Compound; Space group; Method; Result; lab value
Ti₆AuGa; Pm3̄, #200; r2SCAN+rVV10; "ρ_calc 7.11 g/cm³; energy above the lowest-energy combination of other phases 0 meV per atom; cohesive energy (E_coh) 4.92 eV per atom; electronic density of states at the Fermi level N(E_F) 1.00 per eV per atom"; -
PbCu₂SiS₄; P3₂21, #154; r2SCAN meta-GGA; "ρ_calc 5.09 g/cm³; energy above the lowest-energy combination of other phases 17 meV per atom; cohesive energy (E_coh) 3.97 eV per atom"; PbCu2SiS4 (α, trigonal): density 5.0664 g/cm³ (calculated from X-ray cell)
Li₈NbO₆; P1̄, #2; r2SCAN+rVV10; "ρ_calc 3.16 g/cm³; energy above the lowest-energy combination of other phases 59 meV per atom; cohesive energy (E_coh) 4.67 eV per atom"; -
A15 Ta₃Au; Pm3̄n, #223; r2SCAN meta-GGA; "ρ_calc 17.37 g/cm³; energy above the lowest-energy combination of other phases 55 meV per atom; cohesive energy (E_coh) 6.88 eV per atom; electronic density of states at the Fermi level N(E_F) 1.47 per eV per atom"; -
Sc₂Ru₁₂P₇; P6̄, #174; r2SCAN meta-GGA; "ρ_calc 8.69 g/cm³; energy above the lowest-energy combination of other phases -27 meV per atom; cohesive energy (E_coh) 5.89 eV per atom; electronic density of states at the Fermi level N(E_F) 0.48 per eV per atom"; -
SrPt4As6; C2/c; r2SCAN meta-GGA; "ρ_calc 10.04 g/cm³; energy above the lowest-energy combination of other phases -36 meV per atom; cohesive energy (E_coh) 4.55 eV per atom"; -
Y₅InTe₄; Immm, #71; r2SCAN+rVV10; "ρ_calc 6.09 g/cm³; energy above the lowest-energy combination of other phases 30 meV per atom; cohesive energy (E_coh) 4.82 eV per atom; electronic density of states at the Fermi level N(E_F) 0.49 per eV per atom"; -
Mg2Cd3Se5; I-4m2; r2SCAN+rVV10; "ρ_calc 4.73 g/cm³; energy above the lowest-energy combination of other phases 12 meV per atom; cohesive energy (E_coh) 3.13 eV per atom"; -
HfMnPt₆; P4/mmm, #123; r2SCAN meta-GGA; "ρ_calc 18.75 g/cm³; energy above the lowest-energy combination of other phases -5 meV per atom; cohesive energy (E_coh) 6.30 eV per atom; electronic density of states at the Fermi level N(E_F) 0.68 per eV per atom"; -
CaSmGa; Pnma, #62; r2SCAN meta-GGA; "ρ_calc 5.33 g/cm³; energy above the lowest-energy combination of other phases -26 meV per atom; electronic density of states at the Fermi level N(E_F) 0.10 per eV per atom"; -
platinum sesquisulfide; R3̄m, #166; r2SCAN+D4; "ρ_calc 8.89 g/cm³; energy above the lowest-energy combination of other phases 86 meV per atom; electronic density of states at the Fermi level N(E_F) 0.20 per eV per atom"; -
Cd₂OSe; I4̄2d, #122; r2SCAN meta-GGA; "ρ_calc 6.16 g/cm³; energy above the lowest-energy combination of other phases 84 meV per atom; cohesive energy (E_coh) 2.80 eV per atom"; -